DFT results

NbBO4 [I41/amd] | r²SCAN with the gap of HSE06, with independent particles | n_max at 450 nm: 2.39
cubic STO | r²SCAN with the gap of HSE06, with independent particles | n_max at 450 nm: 2.40
hexagonal yttrium indium oxide [P63cm, No. 185] | r²SCAN with the gap of HSE06, with independent particles | n_max at 450 nm: 2.04
BeAl2SiN4 [Pmn21, No. 31] | r²SCAN with the gap of HSE06, with independent particles | n_max at 450 nm: 2.07
1:2 ordered perovskite barium magnesium tantalate, gap: own, wavelength: 450, height: 90 | r²SCAN with the gap of VASP's r²SCAN, with independent particles | n_max at 450 nm: 2.24
NaBi5Ta4O18 [Cm, No. 8] | r²SCAN with the gap of HSE06, with independent particles | n_max at 450 nm: 2.41
YTa7O19 (yttrium heptatantalate) [P-6c2, No. 188] | r²SCAN with the gap of HSE06, with independent particles | n_max at 450 nm: 2.30
CsSnS3 [P-1, No. 2] | r²SCAN with the gap of HSE06, with independent particles | n_max at 450 nm: 2.49
kappa-gallium(III) oxide | r²SCAN with the gap of HSE06, with independent particles | n_max at 450 nm: 1.95
Sn3(PO4)F3 [R3, No. 146] | r²SCAN with the gap of HSE06, with independent particles | n_max at 450 nm: 1.89